hexagonal WSi2 (space group P6222, No. 180) | HSE06 | calculated widest DOS gap near the Fermi level E_F: 0.439 eV | calculated ε(lowest unoccupied) − ε(highest occupied): 0.439 eV [expt.: WSi2 (hexagonal, P6222): band gap = 0.4 eV (film, from temperature dependence of resistivity, resistivity versus temperature)]